HSE06 gives the (10-10) surface of wurtzite ZnS (P63mc) (9.7 Å film) a conduction band minimum below the vacuum level of 2.89 eV. In experiments on ZnS (zincblende, F-43m), the electron affinity is 3.9 eV.
PBE+D3 predicts that a two-dimensional crystal of alpha-MgCl2 (layer number N = 1) has a conduction band minimum below the vacuum level of 2.25 eV.
r²SCAN predicts that the Ge3SSeTe(11-20) surface (P3m1, No. 156) (t_film = 7.9 Å) has a conduction band minimum below the vacuum level of 3.97 eV.
GGA-PBE predicts that the rutile SnO2(100) surface (t_film = 14.5 Å) has a conduction band minimum below the vacuum level of 6.75 eV. In experiments on SnO2 (P42/mnm), the electron affinity is 4.9 eV.
GGA-PBEsol predicts that a chlorine-for-oxygen substitution (ClO) (site 3 of 3) in a sheet of SbAsO4 (1/16 substitution) has a conduction band minimum below the vacuum level of 5.01 eV.
WC predicts that the anti-K2NiF4-type Ca4As2O(100) surface (t_film = 9.0 Å) has a conduction band minimum below the vacuum level of 1.50 eV.
vdW-DF predicts that the In3Ga2PAs4(11-20) surface (R3m, No. 160) (t_film = 8.4 Å) has a conduction band minimum below the vacuum level of 4.00 eV.
HSE06@PBE predicts that the MgZn2S3(010) surface (Cc, No. 9) (t_film = 17.2 Å) has a conduction band minimum below the vacuum level of 2.93 eV.
PW91 predicts that the Ruddlesden-Popper Ba2SnO4(001) surface (I4/mmm, No. 139) (t_film = 6.6 Å) has a conduction band minimum below the vacuum level of 1.33 eV.
RPBE gives the AlN(10-10) surface (t_film = 10.8 Å) a conduction band minimum below the vacuum level of 2.84 eV. Experimentally, AlN (wurtzite, P63mc) has an electron affinity of 1.9 eV (298 K).
GGA-PBEsol predicts that a neutral chlorine vacancy (VCl) in a sheet of CrOCl (24-atom supercell) (remark: doubtful) has a conduction band minimum below the vacuum level of 4.89 eV.
MS2 predicts that the (10-10) surface of MgTe (P6422) (6.5 Å film) has a conduction band minimum below the vacuum level of 3.23 eV.
HSE06@PBE gives a sheet of ZrSSe a conduction band minimum below the vacuum level of 4.80 eV.
GGA-PBEsol gives the (100) surface of In2Ga3Sb5 (Imm2) (8.9 Å film) a conduction band minimum below the vacuum level of 3.98 eV.
GGA-PBE predicts that the TiO2(10-11) surface (P6_222, No. 180) (t_film = 7.8 Å) has a conduction band minimum below the vacuum level of 4.54 eV. In experiments on TiO2 (phase not stated), the electron affinity is 4.2 eV (approximate, solar cell photoanode).
LDA predicts that the (0001) surface of Ti3Se4 (P63/m) (5.3 Å film) has a conduction band minimum below the vacuum level of 4.54 eV.